Compound	System	Functional	Shortest bond from adsorbate O to surface Rh [Å]
O₂ on clean Rh(111)	molecular adsorption, coverage 1.01 nm⁻²	vdW-DF2	2.00